- crystalline silicon (Fd-3m) with 2.3×10²⁰ cm⁻³ of indium impurities occupying 0.463% of the lattice sites, neutral dopants on a regular lattice, r2SCAN cell of the dopant-free crystal, SOC off: LAK on r²SCAN geometries (remark: the same calculation in HSE06 missed its lab check) optical m* (undoped host, RBA, same hole density p) 0.349 m_e, unscreened plasma energy of the undoped host in the rigid-band approximation at the same hole concentration 0.953 eV
- Cl-terminated Si(100)-(2×1) (one Cl per dimer atom), etch step (*Si)2(*SiCl)Si• + CF3I(g) → (*Si)2(*SiCl)SiI + CF3(g) (the dangling bond taking I from CF3I), 1.18 nm² slab model: RPBE//r²SCAN+rVV10 (remark: not checked against measurements) reaction energy from separated reactants to separated products -0.16 eV, adsorbed product complex energy with respect to the isolated reactants -0.10 eV, desorption energy of the gas-phase product -0.07 eV
- gas-phase dissociation Si(OEt)2⁺ → Si(OEt)⁺ + OEt: ωB97M-V//ωB97X-D3(BJ) (remark: not checked against measurements; a structure keeps a stray imaginary mode) energy change on dissociation at 0 K 2.31 eV
- gas-phase dissociative electron attachment e⁻ + ZnCpEt → ZnEt + Cp⁻: PBE0-D3(BJ)//ωB97X-D3(BJ) (remark: not checked against measurements) minimum energy thermochemically required for the reaction at 0 K 1.20 eV
- adsorbate-free Cu2O(111), ordered monolayer of the alcohol C8H18O (R-OH → RO* + H*, R = octyl, H* on a surface anion), molecular coverage 4.84 nm⁻², 3 per periodic cell: rev-vdW-DF2 (remark: this kind of calculation missed its lab check; such changes were mostly too negative; a non-stoichiometric surface may be more stable; not every molecule is bonded to the surface; protons moved, so the layer isn't quite the equation's product; includes a rearrangement of the surface) Φ_coated − Φ_uncoated (step in E_vac at zero band bending) -1.76 eV
- CH3* dissociation to CH2* and H* on the Mo(110) surface at a precoverage of 7.1 CH3 nm⁻², lateral cell area: 1.12 nm²: rev-vdW-DF2 (remark: this method missed its lab check on clean surfaces' barriers) activation barrier relative to the adsorbed reactant 0.59 eV, transition-state energy relative to that on the clean surface, both referenced to the gas phase 0.71 eV
- amorphous InGaZnO4 quenched at 3 K/ps, O atom (neighbours Ga at 1.88 Å (which has 3 O), Ga at 1.88 Å (4 O), Zn at 2.09 Å (4 O); 2.52 Å from the defect) at an O vacancy (charge +1; the missing O was bonded to 2 Ga and 2 Zn; nearest metals Ga at 1.8 Å, Zn at 2.0 Å, Zn at 2.3 Å, Ga at 2.4 Å and Ga at 3.6 Å): HSE06 on r²SCAN geometries (remark: a learned potential made the glass; this form is never the stable one in HSE06) atomic s spin population ρs in the PAW sphere 0.005 electrons, p contribution to the atom's net spin in its projector augmented-wave (PAW) sphere 0.047 electrons
- substitutional defect Mn_Hf in an unsupported 1T-HfS2 sheet one monolayer thick: HSE06 hybrid DFT (remark: such sites, shapes and spins missed their lab check) spin magnetic moment per supercell, charge state 0 3 μ_B, shortest Mn–S interatomic distance at charge 0 2.41 angstrom, Bader charge of the Mn atom in charge state 0 1.38 e, spin magnetic moment per supercell, charge state -1 4 μ_B, shortest Mn–S interatomic distance at charge -1 2.42 angstrom, Bader charge of the Mn atom in charge state -1 1.37 e
- ZrCu2Cd (Fm-3m): r2SCAN meta-GGA length of lattice vector a 6.352 angstrom
- dissociation of adsorbed CoO(acac) into adsorbed CoO and adsorbed acetylacetonate on the (0001) surface of Co, acac: acetylacetonate: r²SCAN+rVV10//rev-vdW-DF2 (remark: the same calculation in rev-vdW-DF2 missed its lab check; the saddle has no imaginary mode on a rigid slab) activation barrier relative to the adsorbed reactant 0.90 eV
- neutral Ne atom interacting with a neutral Cr atom in vacuum, lowest electronic state obtained, classical binary collision, repulsive part of the potential only, chromium on neon at rest, incident energy in the lab frame: scalar-relativistic r²SCAN (remark: not checked against measurements) −(1/N)(dE/dx)_n at E = 358 eV 373 eV Å², −(1/N)(dE/dx)_n at E = 1073 eV 592 eV Å², −(1/N)(dE/dx)_n at E = 3577 eV 944 eV Å², −(1/N)(dE/dx)_n at E = 10730 eV 1250 eV Å²
- a-InZnO (In:Zn = 1:3), O atom (bonded to 2 In and 2 Zn; 3.08 Å from the defect) at an O vacancy (charge +2; the missing O was bonded to 2 In and 2 Zn; nearest metals Zn at 1.8 Å, Zn at 2.4 Å, In at 2.6 Å, Zn at 2.6 Å and In at 2.7 Å): LAK on r²SCAN geometries (remark: such values missed their lab check; a learned potential made the glass) NQCC C_Q for ¹⁷O -3.35 MHz
- magnesium monoxide (MgO) (Fm-3m), substitutional B on the Mg site, charge state -1, off-center B, free-carrier scattering neglected, defect concentration 1×10²⁰ cm⁻³: PBEsol (partly with r²SCAN force constants) + T-matrix and Boltzmann transport (remark: the same calculation in r2SCAN missed its lab check on dopants that give free carriers; the defect's scattering is probably a little low) κ_lat at 300 K with the defect modeled as a pure force-constant perturbation 36.1 W m-1 K-1
- vacuum-separated HfO2 (001) slab containing 6 cation planes and constructed from the non-centrosymmetric orthorhombic structure (space group Pca2_1), polar axis c, 1×2 cell, with 2 × (OH⁻ added on the positive face and H⁺ added on the negative face), doped with 1 La for Hf and 1 F for O per 52 Å² cell, dopants in the outermost cation layer at the polarization's positive face: r²SCAN on r²SCAN+rVV10 geometries (remark: the same calculation in r2SCAN+rVV10 missed its lab check) segregation energy relative to the film center (negative if favorable) -1.550 eV per La
- reaction in which aqueous F⁻ cleaves the Si-Cl bond of Si(OH)3-Cl, with 3 extra explicit water molecules and 1 M etchant, via an associative route: ωB97M-V/C-PCM//B3LYP-D4 (remark: this method missed its lab check) free energy of the pre-reaction complex with respect to the isolated reactants at 25 °C -3.8 kJ mol⁻¹, ΔG_TS1 relative to the sum of the isolated reactants (Si–F bond making, T = 25 °C) 18.5 kJ mol⁻¹, ΔG of the adduct intermediate with respect to the separate reactants at 25 °C -22.3 kJ mol⁻¹, Gibbs energy of the Si–Cl cleavage transition state (TS2) at 25 °C measured from the reactants at infinite separation -22.1 kJ mol⁻¹, Gibbs free energy of the product complex relative to the separated reactants at 25 °C -89.5 kJ mol⁻¹
- SiI2* → SiI* + I* on the Si-terminated tetragonal WSi2(112) surface: rev-vdW-DF2 (remark: this method missed its lab check; a pose with a barely broken bond is lower; the saddle is mainly another motion than the bond's breaking) activation barrier relative to the adsorbed reactant 0.05 eV
- cleavage of the Si–Si bond in the Si cluster model SiH2F-SiH3 by aqueous OH⁻, with 3 extra explicit water molecules and 1 M etchant, via an associative route: PBE0-D3(BJ)/SMD//B3LYP-D4 (remark: this method missed its lab check) free energy of the pre-reaction complex with respect to the isolated reactants at 25 °C 39.5 kJ mol⁻¹, Gibbs free energy at 25 °C of adduct intermediate Int1 referenced to the infinitely separated reactants -14.1 kJ mol⁻¹, Gibbs free energy ΔG at 25 °C of the second transition state, in which the Si–Si bond breaks, referenced to infinitely separated reactants 2.7 kJ mol⁻¹, Gibbs free energy change at 25 °C from the separated reactants to the second intermediate, with the bond broken and a new group bonded to the central atom -4.5 kJ mol⁻¹, Gibbs free energy of the product complex relative to the separated reactants at 25 °C -101.8 kJ mol⁻¹
- Pca2_1 Hf0.5Zr0.5O2:(Al,Ga) with 6.25% Al and 6.25% Ga on the cation sublattice and 3.12% charge-compensating V_O on the O sublattice, unstressed, one Hf14Zr14Al2Ga2O62 SQS, uniform polarization inversion, SA-type oxygen displacement across the cation planes, Pbcm structure on the path: HSE06 on r²SCAN+rVV10 geometries (remark: the polar phase is strongly distorted; includes an atom's hop to another site) computed E_gap (at the transition state) 5.18 eV
- Rh(acac)3 adsorbed on bare Cu(111), coverage 0.67 per nm², intact: rev-vdW-DF2 (remark: the same calculation in r2SCAN+rVV10 missed its lab check) adsorbate binding energy Eb (more negative = stronger binding) -0.58 eV
- dipolar dissociation (DD) channel e⁻ + CO(OH)2 → [OH]⁻ + [HOCO]⁺ + e⁻ (gas phase), parent molecule: carbonic acid: CCSD(T)//ωB97X-D3(BJ) (remark: not checked against measurements) minimum energy thermochemically required for the reaction at 0 K 11.00 eV
- neutral Y atom interacting with a neutral Pd atom in vacuum, lowest state identified, atoms colliding head-on, vs. initial relative kinetic energy: scalar-relativistic r²SCAN (remark: not checked against measurements) distance of closest approach r0 at E = 1 eV 1.764 angstrom, distance of closest approach r0 at E = 3 eV 1.699 angstrom, distance of closest approach r0 at E = 10 eV 1.560 angstrom, distance of closest approach r0 at E = 30 eV 1.373 angstrom, distance of closest approach r0 at E = 100 eV 1.130 angstrom, distance of closest approach r0 at E = 300 eV 0.910 angstrom
- W (Im-3m), In on W's site at the 1/2⟨111⟩ edge dislocation, Burgers vector 1/2⟨111⟩, line along ⟨112⟩, glide plane (110), one defect per 7.7 Å of line: GGA-PBEsol In nearest-neighbour distance at the dislocation core 2.77 angstrom, Löwdin charge on In at the dislocation core -0.77 e, distance of the lowest-energy site from the dislocation core centre 1.8 angstrom, ΔV/V (Voronoi) of its most favorable site in the clean core 16.7 %
- amorphous InGaZnO_x (In/Ga/Zn molar ratio 2/1/2), O atom (neighbours Zn at 1.91 Å (which has 4 O), In at 2.14 Å (5 O), In at 2.21 Å (6 O), Zn at 2.24 Å (5 O)), pristine structure from quench run 2, 1 eV line broadening, absolute energy scale set by the measured peak of ZnO: r²SCAN with a full core hole (remark: not checked against measurements; a learned potential made the glass) O K-edge σ_abs at peak 1 of 3 1.07 Mb, absolute height of the 2nd of 3 peaks in the oxygen K-edge absorption spectrum 0.75 Mb, O K-edge XAS peak height (absolute cross section, 3rd of 3 peaks) 0.65 Mb
- Hf0.5Zr0.5O2 in the centrosymmetric, antipolar orthorhombic Pbca structure, epitaxially strained to the (111) plane of the polar phase at +2% biaxial strain, in its own lowest-energy orientation, single Hf16Zr16O64 SQS: HSE06 on r²SCAN+rVV10 geometries (remark: not checked against measurements) computed E_gap 5.50 eV